DFT results

When Al2 C1 Te1 (No. 160) is calculated with r²SCAN+SOC (remark: doubtful: it includes the strain energy of another functional's geometry), the ΔHf is -0.05 eV/atom. We ran PBEsol on HfZrTiN3 (hafnium zirconium titanium nitride) (No. 156) and found that its ΔHf is -1.88 eV/atom. We ran PET-MAD-S 1.6+D3(BJ) (machine-learned potential) on HfPtS4 (P2/m) and found that its ΔHf is -1.12 eV/atom. We ran r2SCAN on TaNbP2 (tantalum niobium phosphide) (No. 44) and found that its ΔHf is -1.06 eV/atom. We ran PBEsol on Zr2GeSi3N8 (R-3m) and found that its ΔHf is -0.95 eV/atom. We ran PBEsol on GaAlO3 (gallium aluminum oxide) (No. 9) and found that its ΔHf is -2.40 eV/atom. We ran PBE+D3 on Ge1 O4 Si1 (No. 65) and found that its ΔHf is -2.08 eV/atom. When Ti5AlI2 (I4/mmm) is calculated with PET-OMat-S (machine-learned potential) (remark: doubtful: it includes the strain energy of another functional's geometry), the ΔHf is -0.34 eV/atom. When SnGeBiSb3Te8 (Cm) is calculated with PBE+D3(BJ), the ΔHf is -0.16 eV/atom. We ran PBE on AgInAsI (R3m) (remark: doubtful: it includes the strain energy of another functional's geometry) and found that its ΔHf is -0.21 eV/atom. We ran PET-OMat-S (machine-learned potential) on SrRh2Ge2 (strontium rhodium germanide) (No. 139) and found that its ΔHf is -0.77 eV/atom. When a two-dimensional crystal of WMo3S8 (tungsten molybdenum sulfide) (No. 8) (1 layer) is calculated with r²SCAN+rVV10 (remark: doubtful: it includes the strain energy of another functional's geometry), the ΔHf is -0.97 eV/atom. When Ti2WGe6 (C222) is calculated with LAK (remark: doubtful: it includes the strain energy of another functional's geometry), the ΔHf is -0.11 eV/atom. We ran WC on LuScOs4 (P63mc) (remark: doubtful: it includes the strain energy of another functional's geometry) and found that its ΔHf is -0.35 eV/atom. When ScIn3Al2N6 (scandium indium aluminum nitride) (No. 8) is calculated with r2SCAN, the ΔHf is -0.86 eV/atom. We ran MACE-MPA-0 (machine-learned potential) on Li1 Na1 Nb1 O6 Ta1 (No. 146) and found that its ΔHf is -2.71 eV/atom. We ran SevenNet-0+D3(BJ) (machine-learned potential) on a sheet of NaSbSeTe (Pmn21) (1 layer) and found that its ΔHf is -0.48 eV/atom. When CsKCd2Cl6 (cesium potassium cadmium chloride) (No. 225) is calculated with PBEsol, the ΔHf is -1.48 eV/atom. When Al4As3Sb (Pmm2) is calculated with rSCAN (remark: doubtful: it includes the strain energy of another functional's geometry), the ΔHf is -0.53 eV/atom. We ran r2SCAN on Pt3 S3 Se3 Sn1 Te2 (No. 6) (remark: doubtful: it includes the strain energy of another functional's geometry) and found that its ΔHf is -0.38 eV/atom. When a two-dimensional crystal of matlockite-type PbFBr (1 layer) is calculated with rev-vdW-DF2, the ΔHf is -1.79 eV/atom. We ran PBE+D3(BJ) on S1 Se5 Sn2 Ti1 (No. 8) and found that its ΔHf is -0.59 eV/atom. When a two-dimensional crystal of S3 Se1 W2 (No. 8) (1 layer) is calculated with rev-vdW-DF2, the ΔHf is -0.84 eV/atom. When MgCdS2 (magnesium cadmium sulfide) (No. 160) is calculated with r²SCAN+D4 (remark: doubtful: it includes the strain energy of another functional's geometry), the ΔHf is -1.27 eV/atom.